First-principles data

We ran r2SCAN+rVV10 on Li$_{2}$ZrBr$_{6}$ (P$\bar{3}$1m, no. 162) (remark: without LO-TO splitting) and found that its highest optical phonon frequency at Γ is 294 cm-1.